First-principles data

Al2NiSc (Cmcm, #63), +2.4% uniaxial strain along [100] by r²SCAN → reflectance at 589 nm 54.21 %, refractive index at 589 nm 2.951, extinction coefficient at 589 nm 3.189, refractive index at 193 nm 1.340, extinction coefficient at 193 nm 2.448
Al2Ti5W (P-4m2, #115) by r²SCAN → density 6.072 g/cm³, mean distance to the nearest neighbour 2.582 Å, lattice constant a 5.058 Å, lattice constant c 5.100 Å, mean distance from the Ti site to its 14 nearest neighbours 2.952 Å
Ag3BiCa3P2 (P-6, #174) by r²SCAN → lowest optical phonon at the zone centre (negative if imaginary) 57.42 cm⁻¹
HfN8Si5 (F-43m, #216) by PBEsol → volume 9.1 Å³ per atom
Sr2PdCoSi2 (P-4m2) by MS-PBEl → formation energy -0.47 eV per atom
Lu2SnTe (I-42d, #122) by PBEsol → volume 38.2 Å³ per atom
Co3Pt (I4/mmm, #139) by r²SCAN → net magnetic moment 1.52 μB per atom
LuNbO4 (P2/c, #13) by PBEsol → bulk modulus 164 GPa